First-principles data

| compound | space group | method | result |
|---|---|---|---|
| platinum monoboride | P-3m1, No. 164 | r2SCAN | lowest plasmon energy 17.29 eV; hyperbolic window width 0.13 eV |
| YbFe4Ge2 | P4_2/mnm, No. 136 | r2SCAN | lowest plasmon energy 16.87 eV |
| MgIr2Si | P4/mmm, No. 123 | r2SCAN | lowest plasmon energy 21.83 eV; hyperbolic window width 0.00 eV |
| Pt3Te8 | R-3, No. 148 | r2SCAN+rVV10 | lowest plasmon energy 18.27 eV |
| Ta6Nb | R-3, No. 148 | r2SCAN | lowest plasmon energy 20.19 eV |
| Ni6Si2B | P-62m, No. 189 | r2SCAN | lowest plasmon energy 16.76 eV; hyperbolic window width 0.00 eV |
| LaIr3Ga2 | P6/mmm, No. 191 | r2SCAN | lowest plasmon energy 13.31 eV |
| ScRuPdAl | F-43m, No. 216 | r2SCAN | lowest plasmon energy 14.12 eV |
| Y3Mg3RhCuAu | P-6 | r2SCAN | lowest plasmon energy 11.97 eV |
| CaMg2Au4Al | R-3m, No. 166 | r2SCAN | lowest plasmon energy 4.63 eV; width of the transparent window on the high-energy side of the plasmon 0.00 eV |
| Ag2TaSe4 | P-42m, No. 111 | r2SCAN+rVV10 | lowest plasmon energy 0.91 eV; width of the transparent window on the high-energy side of the plasmon 0.41 eV |
| Ti6C2O | P42/mnm | r2SCAN | lowest plasmon energy 15.27 eV; hyperbolic window width 0.00 eV |
| ScPt5Al2 | I4/mmm | r2SCAN | lowest plasmon energy 21.53 eV; hyperbolic window width 0.00 eV |
| A15 V3Si | Pm-3n | r2SCAN | lowest plasmon energy 20.01 eV |
| TbRh4B4 | P4_2/nmc, No. 137 | r2SCAN | lowest plasmon energy 17.79 eV |
| Co4Ga3Al | P4/mmm, No. 123 | r2SCAN | lowest plasmon energy 18.76 eV; hyperbolic window width 0.00 eV |
| TiW | I4/mmm, No. 139 | r2SCAN | lowest plasmon energy 15.05 eV |
| Zr2GaC | P63/mmc | r2SCAN | lowest plasmon energy 14.23 eV; hyperbolic window width 0.00 eV |
| ZrPt5Sb | P4/mmm, No. 123 | r2SCAN | lowest plasmon energy 19.65 eV; hyperbolic window width 0.00 eV |
| Nb7Ru6B8 | P6/m, No. 175 | r2SCAN | lowest plasmon energy 22.84 eV; hyperbolic window width 0.00 eV |
| InSn2Bi | P4/mmm, No. 123 | r2SCAN+rVV10 | lowest plasmon energy 12.79 eV |
| Heusler YPd2Pb | Fm-3m, No. 225 | r2SCAN | lowest plasmon energy 11.58 eV |
| Sc11Ir4 | Fm-3m | r2SCAN | lowest plasmon energy 12.59 eV |
| TiIrSi | Pnma | r2SCAN | lowest plasmon energy 21.02 eV; hyperbolic window width 0.00 eV |
| CaNiBN | P4/nmm, No. 129 | r2SCAN | lowest plasmon energy 12.24 eV; hyperbolic window width 0.47 eV |
| full-Heusler Co2TiGe | - | r2SCAN | lowest plasmon energy 17.83 eV |
| ZrCuGa | P6_3/mmc, No. 194 | r2SCAN | lowest plasmon energy 14.56 eV |
| Y2IrAgC | P4/mmm, No. 123 | r2SCAN | lowest plasmon energy 7.95 eV |
| hexagonal pentamolybdenum trisilicide | - | r2SCAN | lowest plasmon energy 22.10 eV; hyperbolic window width 0.00 eV |
| TbPdSb2 | P4/nmm, No. 129 | r2SCAN | lowest plasmon energy 14.98 eV |
| Y3Mg3IrPdCu | P-6, No. 174 | r2SCAN | lowest plasmon energy 12.26 eV; hyperbolic window width 0.00 eV |
| PrCo2Ge2 | I4/mmm, No. 139 | r2SCAN | lowest plasmon energy 16.14 eV |